Computed values

Boltzmann equation in r²SCAN gives HgGa4Sb4Te in R3m, no. 160 a proportion of κ_L due to wave-like phonon tunnelling at room temperature (Boltzmann equation, r2SCAN) of 2.66 %, a κ_L,max/κ_L,min at room temperature (r2SCAN, BTE) of 3.94, a worst-direction phonon thermal conductivity k_ph at room temperature (Boltzmann transport, r2SCAN) of 1.22 W/(m·K), an average relative linewidth ⟨Γ/ω⟩ at room temperature from the r2SCAN phonon Boltzmann equation of 2.20 %, a BTE-calculated mean phonon thermal conductivity κ_ph at room temperature using the r²SCAN functional of 3.60 W/(m·K) and a r2SCAN orientationally averaged lattice thermal conductivity κ_lat for 20 nm grains at room temperature of 1.59 W/(m·K).